Q: What does r²SCAN give for BeZnSi2SbP3 (P1, triclinic)?
A: The atomic volume is 19.6 A^3/atom.

Task: estimate the LDA result for Zr2PdSi2 (P4/mbm, tetragonal) (remark: doubtful: it includes the strain energy of another functional's geometry).
Answer: ΔE_f -0.99 eV/atom